Calculated properties

W4Mo3TaB4 in Amm2 by r2SCAN+SOC (remark: doubtful: it includes the strain energy of another functional's geometry) -> mixing enthalpy with respect to P4/mbm TaWB and P4/mbm MoWB -2.272 meV atom⁻¹